Computed values

Os2Al3 in I4/mmm, 0.2 at.% excess Os by RPBE + transition-state theory with r²SCAN vibrations (remark: the same calculation in r2SCAN missed its lab check on diffusion in compounds; a lower path may exist; uses lower magnetic states in which it wasn't relaxed) → Arrhenius activation energy at 300 °C of the net-transport (not tracer) diffusivity of whole formula units (along c) 3.76 eV, log10 of the net-transport (not tracer) diffusivity of whole formula units in cm²/s at 100 °C (along c) -52.5, log10 of the net-transport (not tracer) diffusivity of whole formula units in cm²/s at 300 °C (along c) -34.8, log10 of the net-transport (not tracer) diffusivity of whole formula units in cm²/s at 400 °C (along c) -29.9